Computed values

(110)-oriented ordered Cd0.5Zn0.5Te surface in Pmc21, no. 26, 11.5 Å film by hybrid DFT (HSE06) → calculated minimum direct energy gap 2.216 eV
BaTiF6, (11-20) film, about 7 Å thick, with Cl for the outermost F by DFT (r2SCAN) → CBM depth below vacuum 5.34 eV
Al2GaInN3P in Cm, no. 8 by GW (G0W0 from r2SCAN) → calculated VBM–CBM gap 0.79 eV
(010)-oriented ordered Sn0.75Ge0.25O2 surface in Immm, no. 71, 9.9 Å film by DFT-LDA (remark: doubtful: it includes the strain energy of another functional's geometry) → specific surface energy 1.48 J/m²
(010)-oriented Pb3SSe2 surface in P21/m, no. 11, 4.3 Å film by hybrid DFT (HSE06) → CBM depth below vacuum 2.95 eV
Ag7Pd2Ba3 in C2/m, no. 12 by TM → density of states N(E) averaged over approximately EF ± 0.4 eV 0.464 states/eV per atom
Hf9In2Ga25 in I4/mmm, far pair by DFT-LDA → density of states N(E) averaged over approximately EF ± 0.4 eV 0.276 states/eV per atom
Ga2ZrMg in P4/mmm, no. 123 by DFT (r2SCAN) → a 4.222 Å, cell length c 4.001 Å
Sn3Pb3Se2Te4 in P-1, no. 2, Se_Sn^{×} center (site 2 of 2), 36-atom cell by DFT (PBEsol) → mean radial displacement of the defect's first coordination shell (positive outward) -0.010 Å, largest displacement of a host atom 0.314 Å
AgCo in P3m1, no. 156 by MACE-MPA-0 (machine-learned potential) → V/N 14.8 Å³/atom
In5CsS8 in C2/m, no. 12, Va_S^{×} center (site 3 of 4), 42-atom cell by DFT (r2SCAN) → mean radial displacement of the defect's first coordination shell (positive outward) -0.060 Å, largest displacement of a host atom 0.917 Å
(311)-oriented Ta surface in Im-3m, no. 229, 5.4 Å film by HSE12s → calculated VBM–CBM gap 0.00 eV; vs experiment: bulk Ta (Im-3m): band gap = 0 eV (a metal, no gap)
AgIrZrSc in F-43m, no. 216 by optB86b-vdW → density of states N(E) averaged over approximately EF ± 0.4 eV 0.772 states/eV per atom
WNb2Se2Te4 in P3m1, no. 156 by rVV10 → density of states N(E) averaged over approximately EF ± 0.4 eV 0.651 states/eV per atom
Co8Ru in I4/mmm, no. 139 by MACE-MPA-0 (machine-learned potential) → bulk modulus B0 201 GPa
rock salt ThC in Fm-3m, no. 225, B_C center, 1 in 16 by hybrid DFT (HSE06) → substitutional energy 1.18 eV
(110)-oriented Ni4Co surface in I4/m, no. 87, 3.9 Å film by DFT (r2SCAN) → density of states N(E) averaged over approximately EF ± 0.2 eV 0.857 states/eV per atom, spin polarization ratio near the Fermi energy -73.13 %, max. atomic spin moment ms 2.089 μ_B
MoZr2SnS8 in C2/m, no. 12, Zr_i^{×} center, 24-atom cell, from the pure elements by DFT (r2SCAN) → E_f -3.51 eV
Pb7S6Se in R-3, no. 148, S_Pb^{×} center (next to 5 S and 1 Se), 28-atom cell, from the pure elements by hybrid DFT (HSE06) (remark: doubtful) → E_f 2.43 eV
(001)-oriented Co8Mn surface in I4/mmm, no. 139, 6.9 Å film by MEAM (force field) → specific surface energy 2.02 J/m²
(100)-oriented Al4Cu3Ir4Mo surface in C2, no. 5, 8.1 Å film by r2SCAN+SOC → E_vac − EF 4.74 eV
scheelite-type ZrSiO4, Sb_Zr center, 1 in 4 by DFT (r2SCAN) → a 4.745 Å, cell length c 10.64 Å, average distance from the dopant site to its 8 nearest neighbors 2.253 Å, change in average atomic volume 1.294 %
La8Pd2Se2S3O in C2/m by DFT (PBEsol) → V/N 24.8 Å³/atom
Mo6C5 in C2/m, no. 12 by r2SCAN+rVV10 → V/N 11.2 Å³/atom